[harmonic transition-state theory on rev-vdW-DF2] cyclo[C(CHCH3)CHCHCHCH]_ads → cyclo[C(CHCH2)CHCHCHCH]_ads + H_ads at the ruthenium (10-11) surface (remark: this method missed its lab check on barriers): log₁₀ of the forward rate constant k_f (s⁻¹) at 200 °C = 10.7, log₁₀ of the forward rate constant k_f (s⁻¹) at 300 °C = 11.1, log₁₀ of the forward rate constant k_f (s⁻¹) at 400 °C = 11.4, log10 of the reverse rate coefficient in s⁻¹ per surface site at 300 °C, for unit coverages of the reacting species = 6.4, log10 of the reactive sticking coefficient at 300 °C = 0.0